First-principles data

With r2SCAN, we obtain for trigonal Cs2SiH6 in P-3m1 a nearest neighbours (Si–H) of 1.61 Å and a nearest neighbours (Cs–H) of 2.97 Å.